Formula; Case; Method; Remark; Result
amorphous 3:2:1 indium-gallium-zinc oxide; "Ga atom (neighbours O at 1.82, 1.83, 1.90 and 1.97 Å; nearest metal Ga at 2.82 Å; 1.86 Å from the defect) at an O vacancy (charge +2; the missing O was bonded to 1 In and 2 Ga; nearest metals Ga at 1.9 Å, Ga at 2.1 Å, In at 2.1 Å, In at 3.3 Å and Ga at 3.5 Å)"; LAK on r2SCAN geometries; "such values missed their lab check; a learned potential made the glass; includes a lasting rearrangement of the glass"; "quadrupole coupling C_Q of ⁷¹Ga 24.5 MHz; field-gradient asymmetry η 0.33"
amorphous In-Ga oxide (In:Ga = 1:5); "Ga atom (bonded to 4 O; 2.67 Å from the defect) at an O vacancy holding one H (charge +1; as H on metal; the missing O was bonded to 1 In and 2 Ga; nearest metals Ga at 1.7 Å, In at 2.2 Å, Ga at 2.8 Å, Ga at 3.0 Å and Ga at 3.3 Å)"; r2SCAN; "such values missed their lab check; a learned potential made the glass; includes a lasting rearrangement of the glass"; "quadrupole coupling C_Q of ⁷¹Ga 13.8 MHz; field-gradient asymmetry η 0.48"
amorphous Ga-Zn oxide (Ga:Zn = 2:1); Ga atom (bonded to 4 O at 1.79 to 1.89 Å) (the lower in coupling of 2 such), defect-free, quenched sample 3; r2SCAN; "such values missed their lab check; a learned potential made the glass; the sign means little, as η is near 1"; "quadrupole coupling C_Q of ⁷¹Ga -21.3 MHz; field-gradient asymmetry η 0.94"
amorphous Ga2O3; "Ga atom (bonded to 4 O; 3.64 Å from the defect) at an O vacancy (charge 0; the missing O was bonded to 2 Ga; nearest metals Ga at 1.4 Å, Ga at 1.6 Å, Ga at 2.7 Å, Ga at 3.6 Å and Ga at 3.6 Å)"; HSE06 on r2SCAN geometries; "such values missed their lab check; a learned potential made the glass"; quadrupole coupling C_Q of ⁷¹Ga 21.2 MHz